freestanding (001)-oriented ZrO₂ thin film 6 cation layers thick, cut from the ferroelectric orthorhombic Pca2_1 phase, bulk P ∥ c, clean slab, +/− faces set by P as cut
functional: r²SCAN+rVV10
remark: this method missed its lab check; the film left that phase as it relaxed, and what it became depends on the search
relaxation of the metal-layer spacing d_1,2 compared with the bulk crystal (first layer on the positive side of the polarization): 7.7 %
relaxation of the metal-layer spacing d_2,3 compared with the bulk crystal (first layer on the positive side of the polarization): 3.0 %
relaxation of the metal-layer spacing d_3,4 compared with the bulk crystal (first layer on the positive side of the polarization): 4.1 %
relaxation of the metal-layer spacing d_4,5 compared with the bulk crystal (first layer on the positive side of the polarization): 2.1 %
relaxation of the metal-layer spacing d_5,6 compared with the bulk crystal (first layer on the positive side of the polarization): 7.8 %